Within r2SCAN, Ca3Ga4O9 [Cmm2, orthorhombic] is found to have a Ca RMS displacement per axis at 298 K of 0.093 Å, a Ga RMS displacement per axis at 298 K of 0.074 Å and an O RMS displacement per axis at 298 K of 0.093 Å. corundum-type Mg4O9Ta2 was studied in r2SCAN, where its Mg RMS displacement per axis at 298 K equals 0.072 Å, its Ta RMS displacement per axis at 298 K equals 0.056 Å and its O RMS displacement per axis at 298 K equals 0.071 Å.